First-principles data

Task: estimate the PBEsol result for CaCdNi₅Zn₅ (P3m1, No. 156).
Answer: DOS within ~0.4 eV of EF 0.638 states/eV per atom

Task: estimate the r2SCAN result for neutral v_Nb in VNbCN (P3m1, No. 156) (-1.5% biaxial strain in the (0001) plane, 36-atom supercell).
Answer: DOS within ~0.4 eV of EF 0.422 states/eV per atom